{"compound": "B₄P₃As", "space_group": "#160", "method": "PET-OMat-S+D3(BJ) (machine-learned potential)", "bulk modulus B0 [GPa]": 151}
{"compound": "Al₈Co", "space_group": "#139", "method": "EAM (force field)", "remark": "doubtful: the cell is unstable against strain in DFT", "bulk modulus B0 [GPa]": 88}
{"compound": "Ga₂Fe₃Si₄", "space_group": "#63", "method": "PET-OMat-S (machine-learned potential)", "bulk modulus B0 [GPa]": 165}
{"compound": "PuZn2", "space_group": "Fd-3m", "method": "MACE-MPA-0 (machine-learned potential)", "bulk modulus B0 [GPa]": 74}
{"compound": "Fe4CoGa2", "space_group": "R-3m", "method": "MACE-MPA-0 (machine-learned potential)", "bulk modulus B0 [GPa]": 152}
{"compound": "Al₃SbAs₂", "space_group": "#164", "method": "PET-OMAD-S (machine-learned potential)", "bulk modulus B0 [GPa]": 73}
{"compound": "NaSbSe₂", "space_group": "#166", "method": "PBEsol", "bulk modulus B0 [GPa]": 39}
{"compound": "CHN₅O₃", "space_group": "#9", "method": "r2SCAN+D3(BJ)", "bulk modulus B0 [GPa]": 13}
{"compound": "Ni₁₂NbZrSb₂", "space_group": "#139", "method": "PET-OMat-S (machine-learned potential)", "bulk modulus B0 [GPa]": 163}
{"compound": "MgPbSeTe", "space_group": "#31", "method": "PBEsol", "bulk modulus B0 [GPa]": 37}
{"compound": "Al₂MgP₂", "space_group": "#194", "method": "PBEsol", "bulk modulus B0 [GPa]": 75}
{"compound": "Zr₄LiC₂Bi", "space_group": "#187", "method": "MACE-MPA-0 (machine-learned potential)", "bulk modulus B0 [GPa]": 67}
{"compound": "Ga₈CoLa₂", "space_group": "#123", "method": "MACE-MPA-0 (machine-learned potential)", "bulk modulus B0 [GPa]": 65}
{"compound": "NaCuC2", "space_group": "P4/mmm", "method": "SevenNet-0 (machine-learned potential)", "bulk modulus B0 [GPa]": 48}
{"compound": "Ta₄Sn₄TeSe₃", "space_group": "#107", "method": "r2SCAN+D3(BJ)", "remark": "doubtful", "bulk modulus B0 [GPa]": 52}
{"compound": "CaAg₂I₄", "space_group": "#12", "method": "r2SCAN", "bulk modulus B0 [GPa]": 15}
{"compound": "TaPt6Pb", "space_group": "P4/mmm", "method": "r2SCAN", "bulk modulus B0 [GPa]": 209}
{"compound": "YIn3AlN5", "space_group": "Imm2", "method": "SevenNet-l3i5 (machine-learned potential)", "bulk modulus B0 [GPa]": 131}
{"compound": "Ta8Mo", "space_group": "I4/mmm", "method": "r2SCAN", "bulk modulus B0 [GPa]": 209}
{"compound": "Pt₃Ti₂ZrSi₃", "space_group": "#156", "method": "PET-OMat-S+D3(BJ) (machine-learned potential)", "bulk modulus B0 [GPa]": 172}
{"compound": "CuHgBeS₃", "space_group": "#44", "method": "MACE-MPA-0 (machine-learned potential)", "bulk modulus B0 [GPa]": 66}
{"compound": "Ta2MoSi2", "space_group": "P4/mbm", "method": "PBEsol", "bulk modulus B0 [GPa]": 230}
{"compound": "Cu₇Ge", "space_group": "#225", "method": "PBEsol", "bulk modulus B0 [GPa]": 155}
{"compound": "NbOBr₂I", "space_group": "#5", "method": "MACE-MPA-0+D3(BJ) (machine-learned potential)", "bulk modulus B0 [GPa]": 18}